First-principles data

* single cobalt adatom on Ta(110) whose surface layer is a quarter Ga: r2SCAN+rVV10 (remark: the added element's arrangement is assumed) distance to the nearest Ta atom (at the easiest hop's saddle) 2.41 Å, height above the clean surface's outermost atom (at the easiest hop's saddle) 1.83 Å, Bader charge (at the easiest hop's saddle) -0.38 e, magnitude of its Hirshfeld spin moment (at the easiest hop's saddle) 1.86 μB